DFT results

Formula  Symmetry  System  Functional  Remark  Result
V6Fe7(10-11) surface  #166  -  r2SCAN  -  r2SCAN-calculated adsorption energy E_ads for COOH -2.66 eV; r2SCAN-calculated adsorption energy E_ads for HCOO -3.65 eV; adsorption energy of COOH relative to that of HCOO at the r²SCAN level 0.987 eV
Nd2MgNi2(201) surface  #127  slab: large  r2SCAN  -  r2SCAN-calculated adsorption energy E_ads for COOH -2.73 eV; r2SCAN-calculated adsorption energy E_ads for HCOO -3.71 eV; adsorption energy of COOH relative to that of HCOO at the r²SCAN level 0.982 eV
MnFe4Si3(001) surface  #63  slab: large  r2SCAN  -  r2SCAN-calculated adsorption energy E_ads for COOH -1.37 eV
VFe6Ge(112) surface  #123  slab: large  r2SCAN  -  r2SCAN-calculated adsorption energy E_ads for COOH -2.10 eV; r2SCAN-calculated adsorption energy E_ads for HCOO -2.44 eV; adsorption energy of COOH relative to that of HCOO at the r²SCAN level 0.342 eV
Cu5Au4Ga  #2  -  r2SCAN  -  r2SCAN-calculated adsorption energy E_ads for COOH -0.60 eV; r2SCAN-calculated adsorption energy E_ads for HCOO -1.41 eV; adsorption energy of COOH relative to that of HCOO at the r²SCAN level 0.814 eV
bcc Fe(110) surface  #229  slab: large  r2SCAN  -  r2SCAN-calculated adsorption energy E_ads for COOH -1.93 eV; r2SCAN-calculated adsorption energy E_ads for HCOO -2.25 eV; adsorption energy of COOH relative to that of HCOO at the r²SCAN level 0.316 eV
SrAu11In  #12  -  r2SCAN  −1.18 eV on another face  r2SCAN-calculated adsorption energy E_ads for COOH -1.45 eV
μ-Ta6Fe7(0001) surface  -  -  r2SCAN  -  r2SCAN-calculated adsorption energy E_ads for COOH -3.15 eV; r2SCAN-calculated adsorption energy E_ads for HCOO -4.15 eV; adsorption energy of COOH relative to that of HCOO at the r²SCAN level 1.006 eV
Ni2CoSe4(20-1) surface  #12  -  r2SCAN  -  r2SCAN-calculated adsorption energy E_ads for COOH -0.20 eV; r2SCAN-calculated adsorption energy E_ads for HCOO -0.54 eV; adsorption energy of COOH relative to that of HCOO at the r²SCAN level 0.348 eV
NdMgNi4H4(110) surface  #31  -  r2SCAN  -  r2SCAN-calculated adsorption energy E_ads for COOH -1.98 eV; r2SCAN-calculated adsorption energy E_ads for HCOO -2.71 eV; adsorption energy of COOH relative to that of HCOO at the r²SCAN level 0.734 eV
Mn2Co2GeSi(011) surface  #26  -  r2SCAN  -  r2SCAN-calculated adsorption energy E_ads for COOH -2.05 eV; r2SCAN-calculated adsorption energy E_ads for HCOO -2.54 eV; adsorption energy of COOH relative to that of HCOO at the r²SCAN level 0.489 eV
Fe6AlGe  P4/mmm  (112) surface  r2SCAN  -  r2SCAN-calculated adsorption energy E_ads for COOH -1.49 eV; r2SCAN-calculated adsorption energy E_ads for HCOO -2.04 eV; adsorption energy of COOH relative to that of HCOO at the r²SCAN level 0.546 eV
Fe3NiP2(010) surface  #26  -  r2SCAN  -  r2SCAN-calculated adsorption energy E_ads for COOH -1.58 eV; r2SCAN-calculated adsorption energy E_ads for HCOO -1.97 eV; adsorption energy of COOH relative to that of HCOO at the r²SCAN level 0.397 eV
LaNi9Si2  I41/amd  (100) surface  r2SCAN  -  r2SCAN-calculated adsorption energy E_ads for COOH -2.19 eV; r2SCAN-calculated adsorption energy E_ads for HCOO -2.89 eV; adsorption energy of COOH relative to that of HCOO at the r²SCAN level 0.702 eV
Fe2ScSe4(011) surface  #2  -  r2SCAN  -  r2SCAN-calculated adsorption energy E_ads for COOH -0.05 eV; r2SCAN-calculated adsorption energy E_ads for HCOO -0.07 eV; adsorption energy of COOH relative to that of HCOO at the r²SCAN level 0.013 eV
CoCr2Se4(20-1) surface  #12  -  r2SCAN  -  r2SCAN-calculated adsorption energy E_ads for COOH 0.25 eV; r2SCAN-calculated adsorption energy E_ads for HCOO -1.29 eV; adsorption energy of COOH relative to that of HCOO at the r²SCAN level 1.543 eV
Sr2Cu3Ge5(101) surface  #72  slab: large  r2SCAN  -  r2SCAN-calculated adsorption energy E_ads for COOH -1.33 eV; r2SCAN-calculated adsorption energy E_ads for HCOO -2.29 eV; adsorption energy of COOH relative to that of HCOO at the r²SCAN level 0.968 eV
WFeB(210) surface  #62  -  r2SCAN  -  r2SCAN-calculated adsorption energy E_ads for COOH -1.75 eV; r2SCAN-calculated adsorption energy E_ads for HCOO -2.62 eV; adsorption energy of COOH relative to that of HCOO at the r²SCAN level 0.865 eV
La2Au6Sn(10-10) surface  #164  slab: large  r2SCAN  -  r2SCAN-calculated adsorption energy E_ads for COOH -1.17 eV; r2SCAN-calculated adsorption energy E_ads for HCOO -2.52 eV; adsorption energy of COOH relative to that of HCOO at the r²SCAN level 1.350 eV
SrAu6(110) surface  #139  -  r2SCAN  -  r2SCAN-calculated adsorption energy E_ads for COOH -1.36 eV; r2SCAN-calculated adsorption energy E_ads for HCOO -2.25 eV; adsorption energy of COOH relative to that of HCOO at the r²SCAN level 0.894 eV
YMnCo3B(0001) surface  #191  slab: large  r2SCAN  -  r2SCAN-calculated adsorption energy E_ads for COOH -2.29 eV; r2SCAN-calculated adsorption energy E_ads for HCOO -3.65 eV; adsorption energy of COOH relative to that of HCOO at the r²SCAN level 1.358 eV